Calculated properties

HSE06 predicts that SrIBrF (space group C2/m) has a calculated band gap of 2.6 eV.
HSE06 gives TaOI₂ (space group Pmmn) a calculated band gap of 1.7 eV.
DD-r2SCANH with spin-orbit coupling predicts that alpha-CdSO₄ has a calculated band gap of 7.4 eV.
HSE06 predicts that RbNa(BF4)2 (space group P-3) has a calculated band gap of 10.2 eV.
r2SCAN gives Cs₃MgH₄F (space group I4/mcm) a calculated band gap of 4.3 eV.
HSE06 predicts that Zn₂SiO₄-I has a calculated band gap of 4.8 eV. Measurements on it find a band gap of 5.4 eV (willemite).
HSE06 gives TaBO₄ (space group I4₁/amd) a calculated band gap of 5.3 eV.
r2SCAN gives BaSrTi₂O₆ (space group P6₃/mmc) a calculated band gap of 2.2 eV. When Ba0.5Sr0.5TiO3 (alloy, Pm-3m) is measured, the optical gap is 3.96 eV (film).
HSE06 predicts that LaZnSbO (space group P4/nmm) has a calculated band gap of 0.6 eV.
r2SCAN+rVV10 predicts that KPt₂S₃ (space group R3̄m) has a calculated band gap of 1.4 eV.
HSE06 predicts that BaHfP₂ (space group R3̄m) has a calculated band gap of 0.0 eV.
r2SCAN+rVV10 gives ScNiSi (space group Pnma) a calculated band gap of 0.0 eV.
HSE06 gives BaPTe₃ (space group P2₁/c) a calculated band gap of 1.8 eV.
r2SCAN predicts that LaAgNb₄O₁₂ (space group P1) has a calculated band gap of 1.7 eV.
r2SCAN+rVV10 gives Be₂P₂O₇ (space group C2) a calculated band gap of 7.0 eV.
HSE06 predicts that KLiTe (space group P4/nmm) has a calculated band gap of 3.4 eV.
r2SCAN gives La₂Cd₃Sn₃O₁₂ (space group P1̄) a calculated band gap of 1.8 eV.
HSE06 gives TlGeIBr₂ (space group Cm) a calculated band gap of 1.1 eV.
HSE06 gives Sb₂(NH₃)O₃ (space group P31m) a calculated band gap of 3.8 eV.
an optimally tuned hybrid with spin-orbit coupling predicts that CsInSBr₂ (space group Pnma) has a calculated band gap of 4.5 eV.
r2SCAN gives RaCuH₂ (space group I4/mcm) a calculated band gap of 0.0 eV.
HSE06 predicts that ZnPtF₆ (space group R3̄) has a calculated band gap of 4.4 eV.
r2SCAN predicts that Au₃Hg₂Bi (space group R3m) has a calculated band gap of 0.0 eV.
vdW-DF3-opt2 predicts that NO3Cl (space group P21) has a calculated band gap of 2.9 eV.
HSE06 gives Sr₃Zn₂In₄P₆ (space group R3̄m) a calculated band gap of 1.2 eV.
HSE06 predicts that K2VF7 (space group Cmme) has a calculated band gap of 3.6 eV.
PBE predicts that Nb₃Ru₅ (space group Cmmm) has a calculated band gap of 0.0 eV.
HSE06 predicts that CsHBrCl (space group Pmmn) has a calculated band gap of 5.9 eV.
HSE06 gives Cs₃PdF₅ (space group P4/mbm) a calculated band gap of 4.7 eV.
r2SCAN predicts that 12R-Cs₂NaAlF₆ has a calculated band gap of 8.0 eV.
r2SCAN gives ScMgSn (space group I4/mmm) a calculated band gap of 0.0 eV.
G0W0 with spin-orbit coupling predicts that NaGaCl₄ (space group I4̄) has a calculated band gap of 7.8 eV.